Sr2NiTaO6 (space group I4/m), La substituting for Sr, 1 in 8 / r2SCAN / energy of substitution: -2.82 eV